Calculations on O_i in a melt-quenched a-InGaZnO4 model, dT/dt = -3 K/ps during the quench (at a site where it rests at charge 0 as a peroxide ion, with O bonded to Ga at 2.02 Å, In at 2.22 Å, and O bonded to In at 2.16 Å, In at 2.24 Å) with HISS (remark: a learned potential made the glass; not checked against measurements, and a related check on crystals missed; one site in one model) yield a transition level below conduction band (0/-2) of 1.38 eV and a transition level above valence band (0/-2) of 2.28 eV.